1. orthorhombic intermetallic CaMg₅Cu₂ (010) in Immm, no. 71, 12.3 Å film: HSE06 hybrid DFT work function Φ 3.37 eV
2. monoclinic Cd₄HgSeTe₄ (010) in Cm, no. 8, 6.8 Å film: HSE06 hybrid DFT theoretical direct band gap 1.998 eV
3. monoclinic MgWO₄, point defect Ge_{W}, 1 in 8: r2SCAN+rVV10 ΔE_sub 6.64 eV
4. tetragonal intermetallic Mg₈La in I4/mmm, no. 139: SevenNet-0 (machine-learned potential) (remark: doubtful: it relaxed to a cell whose proportions differ from the given one's by over 8%) E_form -0.01 eV atom⁻¹
5. Heusler ScPd₂Sn (110), 11.5 Å film: HSE06 hybrid DFT density of electronic states g(E) within roughly 0.2 eV on either side of the Fermi level 0.349 states/eV per atom
6. triclinic Sb₆Se₄S₂Te₃ in P1̄, no. 2: r2SCAN+D3(BJ) E_form -0.19 eV atom⁻¹
7. tetragonal CaNiSi₃ (calcium nickel silicide) in I4mm, no. 107, neutral point defect Va_{Ni}, 25-atom cell, from the pure elements: PET-OMat-S (machine-learned potential) ΔE_f 2.57 eV
8. tetragonal Pt₂NiPdAu₂Ga₂ in P4mm, no. 99: DFT-LDA (remark: doubtful: it includes the strain energy of another functional's geometry) mixing enthalpy with respect to P4mm PtPdAuGa and P4mm PtNiAuGa 17.55 meV/atom
9. LaLuSc2O6 in Imm2, N substituting for O (site 3 of 3), 1 in 18: r2SCAN meta-GGA theoretical largest E_g near the Fermi energy 2.556 eV, theoretical energy gap between occupied and unoccupied states 1.047 eV
10. orthorhombic Rb₂GeClBr₃ (100) in Immm, no. 71, 5.2 Å film: r2SCAN meta-GGA theoretical band gap 2.32 eV
11. tetragonal In₂BP₃ (100) in I4̄m2, no. 119, 7.5 Å film: HSE06 hybrid DFT theoretical band gap 0.52 eV
12. hexagonal intermetallic Ta₂Fe₃Co in P6₃/mmc, no. 194: GGA-PBEsol (remark: without LO-TO splitting) maximum zone-center phonon frequency (no LO-TO splitting) 352 cm-1
13. corundum-type In₂O₃ (0001) in R3̄c, no. 167, 7.3 Å film: HSE06 hybrid DFT conduction band minimum below the vacuum level 4.21 eV [experiment: In2O3 (Ia-3): electron affinity 4.5 eV]
14. MnPtCuAl in F-43m: PBEsol+SOC net spin moment 0.91 μB per atom
15. orthorhombic Sr₃V₂O₅H₂ in Immm, no. 71: r2SCAN meta-GGA (remark: not the ground state) cell length a 3.656 Å, cell length b 3.884 Å, c-axis length 20.80 Å
16. tetragonal Y₂TeSe (110) in P4mm, no. 99, 8.7 Å film: WC work function Φ 2.70 eV
17. auricupride (AuCu₃), point defect Sc_{Cu}, 1 in 24: GGA-PBEsol density of electronic states g(E) within roughly 0.4 eV on either side of the Fermi level 0.312 states/eV per atom
18. rhombohedral ZrV₃C₄ (zirconium vanadium carbide) in R3̄m, no. 166, (112̄0) slab, 6.0 Å film: HSE06 hybrid DFT (remark: doubtful: it includes the strain energy of another functional's geometry) surface energy σ 2.89 J m-2
19. tetragonal Y₂Pd₅Si₂ (yttrium palladium silicide) in P4/mmm, no. 123, point defect Zn_{Si}, 1 in 8: HSE06 hybrid DFT (remark: doubtful: it includes the strain energy of another functional's geometry) ΔE_sub 1.23 eV
20. tetragonal Na₂CrO₄ (sodium chromium oxide) in I4̄2m, no. 121, (100) slab, 13.8 Å film: HSE06 hybrid DFT IP 7.76 eV
21. monoclinic intermetallic Ag₄Zn₂Ga₅ in C2/m, no. 12: MACE-MPA-0 (machine-learned potential) volume 17.4 Å^3/atom
22. intermetallic Co₂Pt, film with its surfaces parallel to the (110) planes, about 7 Å thick ({100} on the underlying cubic axes), with Rh for the outermost Co: BEEF-vdW net spin moment 0.97 μB per atom
23. monoclinic intermetallic YAg₅Al₇ in C2, no. 5, point defect Ge_{Al} (next to 6 Ag, 7 Al and 1 Y), 1 in 14: r2SCAN meta-GGA density of electronic states g(E) within roughly 0.4 eV on either side of the Fermi level 0.240 states/eV per atom
24. tetragonal intermetallic CrZn₈ in I4/mmm, no. 139: r2SCAN meta-GGA net spin moment 0.39 μB per atom